Simulation summary

PdCr2O6 [P42/mnm]
functional: r²SCAN+U
enthalpy of formation: -1.55 eV atom⁻¹

BiPd3O6 [Cmmm, No. 65]
functional: r²SCAN
ρ_calc: 8.37 g/cc
ΔE vs. competing phases: 35 meV per atom
crystal binding energy relative to isolated atoms: 3.87 eV atom⁻¹
DOS at E_F: 0.24 per eV per atom

(ClOF2)(AsF6) [Pna21, No. 33]
functional: r²SCAN+rVV10
ρ_calc: 3.18 g/cc
ΔE vs. competing phases: -30 meV per atom
crystal binding energy relative to isolated atoms: 2.88 eV atom⁻¹

Y(NO3)3 [R3, No. 146]
functional: r²SCAN
magnetization M: 0.00 μB/atom

Cd3MnTe4 [Pmm2]
functional: r²SCAN
magnetization M: 0.00 μB/atom

MoAlGe [Fdd2, No. 43]
functional: r²SCAN
atomic volume: 14.9 Å^3/atom

NaPbScO4 [Pmc21, No. 26]
functional: r²SCAN
computed band-gap energy: 1.88 eV

InAlO3 [P63/mmc, No. 194]
functional: HSE
computed E_g^dir: 4.39 eV

SrCaSn [Pnma, No. 62]
functional: r²SCAN+rVV10
computed band-gap energy: 0.55 eV

BaMn2O3 [Immm, No. 71], transition: Néel
functional: r²SCAN linear response
mean-field T_N from linear-response exchange constants: 430 K

Cs2Bi2O5 [Imma, No. 74]
functional: r²SCAN+rVV10
atomic volume: 18.7 Å^3/atom

Sr3Cu2O5 [Immm, No. 71], no spin
functional: r²SCAN
ρ_calc: 5.60 g/cc
crystal binding energy relative to isolated atoms: 4.88 eV atom⁻¹
DOS at E_F: 0.212 per eV per atom

Mn3Co8Si5 [Pm-3m], j: 0.0, double counting: fixed, bands: pbesol, kelvin: 600
functional: PBEsol+DMFT at 600 K with J = 0 eV and a fixed double counting, paramagnetic
DMFT spectral gap in the paramagnetic state: 0.0 eV
correlation-induced mass enhancement calculated with DMFT: 1.60
Sommerfeld constant per formula unit calculated within DMFT: 173.4 mJ/(mol K²)
maximum persistent local magnetic moment along one axis in the paramagnetic state (DMFT): 0.53 μ_B
largest equal-time local moment ⟨m_z²⟩^(1/2) from dynamical mean-field theory (DMFT): 1.61 μ_B

C14H9N2Cl [P21]
functional: r²SCAN+D4
incompressibility: 11 GPa

CuGaSnSe4 [I-4]
functional: r²SCAN
ρ_calc: 5.36 g/cc
ΔE vs. competing phases: 7 meV per atom
crystal binding energy relative to isolated atoms: 3.38 eV atom⁻¹
experiment: CuGaSnSe4 (tetragonal): density 5.42 g/cm³ (calculated from X-ray cell)

CaGeTe2 [R-3m]
functional: HSE06 with spin-orbit coupling
minimum direct gap minus fundamental gap from HSE06 with spin-orbit coupling: 0.00 eV
E_g(HSE06) − E_g(HSE06+SOC): 0.22 eV